Simulation summary

1. zinc diphosphide in Pna2_1, Sn_P (site 1 of 2), on 1 of 16 sublattice sites: PBEsol (remark: doubtful) total spin moment m_s of the cell 0.090 μB, largest local spin magnetic moment μ_spin 0.013 μB
2. perovskite potassium nickel trifluoride, Tl_K, on 1 of 6 sublattice sites: LDA total spin moment m_s of the cell 0.000 μB, largest local spin magnetic moment μ_spin 1.427 μB
3. triclinic bismuth niobate, Pt_Bi (7-fold site), 25% Pt doping: PBEsol total spin moment m_s of the cell 1 μB, largest local spin magnetic moment μ_spin 0.383 μB
4. Sr2H3NO6 in P-62m, Si_N, 25% Si doping: r2SCAN+D3(BJ) total spin moment m_s of the cell 1 μB, largest local spin magnetic moment μ_spin 0.084 μB
5. pyrochlore neodymium stannate, S_O (next to 4 Nd), on 1 of 28 sublattice sites: PBEsol total spin moment m_s of the cell 24 μB, largest local spin magnetic moment μ_spin 2.866 μB
6. GaAl3P4 in Amm2, neutral Al vacancy (site 2 of 2), 32-atom cell: PBEsol (remark: doubtful: the moment doesn't fit the electron count, so bands are partly filled on this k-mesh) total spin moment m_s of the cell 1.332 μB, largest local spin magnetic moment μ_spin 0.173 μB
7. Ba2InGaO5 in Ima2, Cd_Ga, on 1 of 4 sublattice sites: optB86b-vdW (remark: doubtful: the moment doesn't fit the electron count, so bands are partly filled on this k-mesh) total spin moment m_s of the cell 0.756 μB, largest local spin magnetic moment μ_spin 0.116 μB
8. tetrataenite (NiFe), Pb_Ni, on 1 of 16 sublattice sites: r2SCAN+rVV10 (remark: doubtful) total spin moment m_s of the cell 55.26 μB
9. LaPtNiAl in R3m, Fe substituting for Al, 1 in 8: r²SCAN (remark: doubtful) total spin moment m_s of the cell 2.852 μB
10. CdHgS2 in P3m1, Bi substituting for S (next to 4 Cd), 1 in 16: TM (remark: doubtful: the moment doesn't fit the electron count, so bands are partly filled on this k-mesh) total spin moment m_s of the cell 0.679 μB, largest local spin magnetic moment μ_spin 0.214 μB
11. CrSnO2 in P6_3/mmc, V_Sn^×, 32 atoms per supercell: LDA total spin moment m_s of the cell 23.1 μB, largest local spin magnetic moment μ_spin 3.009 μB
12. sanmartinite (zinc tungstate), Ag_Zn, on 1 of 4 sublattice sites: r2SCAN+D3(BJ) total spin moment m_s of the cell 1 μB, largest local spin magnetic moment μ_spin 0.494 μB
13. FeIr7 in I4/mmm, Mn_Fe, on 1 of 4 sublattice sites: r²SCAN (remark: doubtful) total spin moment m_s of the cell 0.596 μB
14. Zn3Mo2O9 in P2_1/m, P_O (site 5 of 7), on 1 of 36 sublattice sites: AM05 total spin moment m_s of the cell 1 μB, largest local spin magnetic moment μ_spin 0.680 μB
15. LiNbO3-type lithium tantalate, Co_Li, on 1 of 8 sublattice sites: PBEsol total spin moment m_s of the cell 2 μB, largest local spin magnetic moment μ_spin 1.940 μB
16. Au3NbTe4 in P-43m, Cd_Au, on 1 of 12 sublattice sites: PBEsol (remark: doubtful: the moment doesn't fit the electron count, so bands are partly filled on this k-mesh) total spin moment m_s of the cell 0.507 μB, largest local spin magnetic moment μ_spin 0.156 μB
17. CsBeCl3 in C2/m, Se_Cl (3-fold site), on 1 of 18 sublattice sites: SCAN+rVV10 total spin moment m_s of the cell 1.001 μB, largest local spin magnetic moment μ_spin 0.538 μB
18. 2H-YCuO2, As_O, on 1 of 16 sublattice sites: r²SCAN total spin moment m_s of the cell 1 μB, largest local spin magnetic moment μ_spin 0.222 μB
19. stannite CZTSe, Ru_Cu, on 1 of 8 sublattice sites: r²SCAN total spin moment m_s of the cell 2.916 μB, largest local spin magnetic moment μ_spin 1.876 μB
20. Mo2V2S3Se5 in P3m1, Bi_V (next to 6 Se), on 1 of 6 sublattice sites: HSE06+D3(BJ) total spin moment m_s of the cell 5.421 μB, largest local spin magnetic moment μ_spin 1.307 μB
21. In2Al4P5As in P3m1, V_Al^× (site 3 of 4), 48 atoms per supercell: LDA (remark: doubtful: the moment doesn't fit the electron count, so bands are partly filled on this k-mesh) total spin moment m_s of the cell 1.199 μB, largest local spin magnetic moment μ_spin 0.263 μB
22. NiRhF6 in R-3, Mg_Ni, on 1 of 4 sublattice sites: r2SCAN+rVV10 total spin moment m_s of the cell 10 μB, largest local spin magnetic moment μ_spin 1.807 μB
23. LaFe3B4O12 in R32, V_Fe^×, 40 atoms per supercell: r2SCAN+rVV10 (remark: not the ground state) total spin moment m_s of the cell 22 μB, largest local spin magnetic moment μ_spin 4.125 μB
24. Hf2MnCo3 in R-3m, Ru_Co, on 1 of 12 sublattice sites: PBEsol (remark: doubtful) total spin moment m_s of the cell 9.801 μB
25. CrRh3 in P63/mmc, Ni substituting for Cr, 16.7% Ni: PBEsol (remark: doubtful) total spin moment m_s of the cell 1.848 μB
26. wurtzite zinc telluride in P6_3mc, Fe_Zn, 5.56% Fe doping: r2SCAN+rVV10 total spin moment m_s of the cell 4 μB, largest local spin magnetic moment μ_spin 3.415 μB
27. In2Ga2SeTe3 in P3m1, Pb_In (site 1 of 2), on 1 of 8 sublattice sites: r2SCAN+D3(BJ) (remark: doubtful: the moment doesn't fit the electron count, so bands are partly filled on this k-mesh) total spin moment m_s of the cell 0.557 μB, largest local spin magnetic moment μ_spin 0.135 μB
28. Ni6InSn in P4/mmm, neutral In vacancy, 32-atom cell: r²SCAN (remark: doubtful) total spin moment m_s of the cell 7.061 μB
29. BaSb2B2O7 in R32, Hg_B, on 1 of 6 sublattice sites: PBEsol total spin moment m_s of the cell 1 μB, largest local spin magnetic moment μ_spin 0.128 μB
30. Cs2HgSnTe4 in I-42m, Au_Hg, on 1 of 4 sublattice sites: PBEsol (remark: doubtful: the moment doesn't fit the electron count, so bands are partly filled on this k-mesh) total spin moment m_s of the cell 0.516 μB, largest local spin magnetic moment μ_spin 0.090 μB
31. Cs2Sb2Al2O7 in P-3m1, Ba substituting for Cs, 1 in 6: r²SCAN (remark: doubtful: the moment doesn't fit the electron count, so bands are partly filled on this k-mesh) total spin moment m_s of the cell 0.556 μB, largest local spin magnetic moment μ_spin 0.009 μB
32. Cu2HgO4 in I4_1/amd, V_Hg^×, 28 atoms per supercell: r2SCAN+D4 total spin moment m_s of the cell 2 μB, largest local spin magnetic moment μ_spin 0.340 μB